Calculated properties

Formula & Space group & System & Method & Remark & Result \\
\hline
zinc-blende AlAs & F-43m & Se on As's site, in the growth that favours it most, with chemical potentials relative to the elements of -1.68 eV for Se and -1.25 eV for As & r2SCAN with HSE06 band edges & not checked against measurements & formation energy with Fermi level at valence band top (charge +1) -0.98 eV; formation energy with Fermi level at valence band top (charge -1) 3.50 eV; formation energy with Fermi level in mid gap 0.06 eV \\
cuprite Cu$_{2}$O & - & substitutional Sr impurity at the Cu site (SrCu), in the growth that favours it most, with chemical potentials relative to the elements of -4.53 eV for Sr and 0 eV for Cu & r2SCAN with HSE06 band edges & not converged with the cell's size; not checked against measurements & formation energy with Fermi level at valence band top (charge +1) 0.78 eV; formation energy with Fermi level in mid gap 1.79 eV \\
ZrO$_{2}$ & Pca2$_{1}$ & substitutional In impurity at the Zr site (InZr), in the growth that favours it most, with chemical potentials relative to the elements of -2.98 eV for In and -8.99 eV for Zr & r2SCAN with HSE06 band edges & not checked against measurements & formation energy with Fermi level at valence band top (charge +1) 1.32 eV; formation energy with Fermi level at valence band top (charge -1) 2.83 eV; formation energy with Fermi level in mid gap 0.08 eV \\
ordered Sc$_{0.125}$Al$_{0.875}$N & Cm & substitutional In impurity at the Al site (InAl), an ordered alloy, on the 2a site with 4 N neighbours at a mean 1.91 Å, in the growth that favours it most, with chemical potentials relative to the elements of 0 eV for In and -2.23 eV for Al & r2SCAN with HSE06 band edges & the host itself is unstable; the chemical potentials are unsure; an unsure finite-size correction; not checked against measurements & formation energy with Fermi level at valence band top (charge -4) 23.20 eV \\
cubic diamond (C) & - & N interstitial (N$_{i}$), in the growth that favours it most, with chemical potentials relative to the elements of -1.03 eV for N & r2SCAN with HSE06 band edges & a lower state may be missing; not checked against measurements & formation energy with Fermi level at valence band top (charge +1) 10.17 eV; formation energy with Fermi level at valence band top (charge 0) 10.93 eV; formation energy with Fermi level at valence band top (charge -1) 14.98 eV; formation energy with Fermi level in mid gap 10.93 eV \\
rutile TiO$_{2}$ & - & substitutional Cr impurity at the Ti site (CrTi), in the growth that favours it most, with chemical potentials relative to the elements of -4.49 eV for Cr and -7.76 eV for Ti & r2SCAN with HSE06 band edges & not checked against measurements & formation energy with Fermi level at valence band top (charge +2) -1.45 eV; formation energy with Fermi level at valence band top (charge +1) -0.60 eV; formation energy with Fermi level at valence band top (charge 0) 0.51 eV; formation energy with Fermi level at valence band top (charge -1) 1.88 eV; formation energy with Fermi level in mid gap 0.19 eV \\
CuAu-ordered Ga$_{0.5}$Al$_{0.5}$As & - & H interstitial (H$_{i}$), an ordered alloy, in the growth that favours it most, with chemical potentials relative to the elements of -0.71 eV for H & r2SCAN with HSE06 band edges & a lower state may be missing; not checked against measurements & formation energy with Fermi level at valence band top (charge +1) 1.23 eV; formation energy with Fermi level at valence band top (charge -1) 2.98 eV; formation energy with Fermi level in mid gap 2.06 eV \\
alpha-As$_{2}$Te$_{3}$ & - & substitutional Zn impurity at the As site (ZnAs), on the 4i site with 6 Te neighbours at a mean 2.88 Å, in the growth that favours it most, with chemical potentials relative to the elements of -1.07 eV for Zn and -0.02 eV for As & r2SCAN+rVV10 with HSE06 band edges & not checked against measurements & formation energy with Fermi level at valence band top (charge +1) 1.02 eV; formation energy with Fermi level at valence band top (charge -1) 1.06 eV; formation energy with Fermi level in mid gap 0.68 eV \\